First-principles data

r2SCAN+rVV10 predicts that the reaction Hf-O + HCl → Hf-Cl + H-O of one molecule with one Hf-O bond in HfSiO4 in non-crystalline form (at one 1.95 Å bond picked for a low product, with the attacked Hf bonded to 6 O, and the leaving O to 2 Hf at an angle of 107° to the bond, before the molecule comes) (remark: a learned potential made the glass) has a Bader charge on Hf at the site of attack of 2.58 e and a Bader effective charge of the departing O atom of -1.21 e.